Computed values

Task: estimate the r²SCAN+rVV10//rev-vdW-DF2 result for the reaction Rh(MeCp)(chd)* + H* → Rh(chd)* + MeCpH* on Rh(211) precovered with 11.2 H per nm² (1.78 nm² cell, MeCpH: 1-methylcyclopentadiene, chd: 1,3-cyclohexadiene) (remark: the same calculation in rev-vdW-DF2 missed its lab check on clean surfaces' barriers; an adsorbate's ring lies on the surface, and has nearly left its metal; the barrier may be too low, as DFT didn't follow the whole path; only an estimate, as no saddle converged; the slab's lower magnetic state isn't used).
Answer: transition-state energy relative to the separately adsorbed reactants 1.21 eV

Task: estimate the RPBE//rev-vdW-DF2 result for the reaction MoCl4* + Al* → MoCl3* + AlCl* on Mo(110) precovered with 14.3 Al per nm² (1.12 nm² cell) (remark: it may split as it lands; the barrier may be too low, as DFT didn't follow the whole path).
Answer: transition-state energy relative to the separately adsorbed reactants 0.50 eV